{"compound": "KGeNbO5", "space_group": "C2/c", "method": "r²SCAN", "valence-band separation E_v1 − E_v2 [eV]": 0.04}
{"compound": "Mg2ZnWO6", "space_group": "R3", "method": "r²SCAN", "heat of formation [eV atom⁻¹]": -2.5}
{"compound": "Y2CuAs2", "space_group": "#194", "method": "r²SCAN", "occupied As 4p band center relative to the Fermi level [eV]": -3.46}
{"compound": "CsAgV2Cl8", "space_group": "#147", "method": "r²SCAN+U+rVV10", "electron band mass [m0]": 13.00}